Computed values

bismuth diselenide [C2/m] by HSE06+D3 => calculated smallest valence-to-conduction band separation at the same k-point 1.59 eV, crystal density 7.30 g/cc, formation energy with respect to competing phases 52 meV atom⁻¹